DFT (PBEsol) predicts that Pd4Pt5 [I4/mmm] has a density of 17.49 g/cm³, a mean distance to the nearest neighbour of 2.747 Å, a lattice constant a of 8.262 Å, a lattice constant c of 3.897 Å and a mean distance from Pt to its 12 nearest neighbours of 2.756 Å.
DFT (r2SCAN) predicts that BaO3Pt [P6_3mc] has a density of 8.053 g/cm³, a mean distance to the nearest neighbour of 2.180 Å, a lattice constant a of 5.703 Å, a lattice constant c of 5.571 Å and a mean distance from Pt to its 6 nearest neighbours of 2.039 Å.